Calculated properties

Q: What does DFT-r2SCAN give for neutral interstitial O in Na<sub>2</sub>AgSbCl<sub>6</sub> (No. 146) (40-atom cell)?
A: The largest host-atom relaxation distance is 0.739 Å.

Task: estimate the DFT-PBEsol result for a neutral Ag vacancy (7-fold site) in Ag<sub>2</sub>H<sub>2</sub>OFI (No. 4) (28-atom cell).
Answer: largest host-atom relaxation distance 0.361 Å

Task: estimate the DFT-r2SCAN result for a neutral native Y interstitial in Y<sub>3</sub>RhAl<sub>3</sub>Sn<sub>2</sub> (No. 157) (27-atom cell).
Answer: largest host-atom relaxation distance 2.913 Å

Task: estimate the DFT-r2SCAN result for a neutral Ga vacancy (next to 1 N) in Ga5N2PAs2 (Cm) (30-atom cell).
Answer: largest host-atom relaxation distance 0.395 Å

Task: estimate the DFT-r2SCAN result for a neutral Al interstitial in RuAl5 (I4/mcm) (24-atom cell).
Answer: largest host-atom relaxation distance 0.188 Å

Q: What does DFT-PBEsol give for neutral interstitial N in RuRhCoAl (No. 156) (36-atom cell)?
A: The largest host-atom relaxation distance is 0.162 Å.

Task: estimate the DFT-r2SCAN result for a neutral S vacancy (4-fold site) in NaCdSbS<sub>3</sub> (No. 15) (24-atom cell).
Answer: largest host-atom relaxation distance 0.659 Å

Task: estimate the DFT-r2SCAN result for a neutral Na interstitial in NaSrVF6 (P312) (27-atom cell).
Answer: largest host-atom relaxation distance 0.264 Å

Q: What does DFT-r2SCAN give for a neutral native Cr interstitial in AgTl<sub>2</sub>CrCl<sub>6</sub> (No. 12) (30-atom cell)?
A: The largest host-atom relaxation distance is 0.594 Å.

Task: estimate the DFT-r2SCAN result for a neutral B interstitial in Mg2IrCu3 (R-3m) (24-atom cell).
Answer: largest host-atom relaxation distance 0.660 Å

Task: estimate the DFT-r2SCAN result for a neutral Cl vacancy in potassium hexachlorocadmate (K<sub>4</sub>CdCl<sub>6</sub>) (No. 167) (44-atom cell).
Answer: largest host-atom relaxation distance 0.266 Å

Task: estimate the DFT-r2SCAN result for a neutral native As interstitial in InGa<sub>5</sub>As<sub>5</sub>Sb (No. 6) (24-atom cell).
Answer: largest host-atom relaxation distance 1.371 Å